Simulation summary

r2SCAN predicts that Sr2InGa (space group P4/mmm) has a heat of formation of -0.46 eV/atom.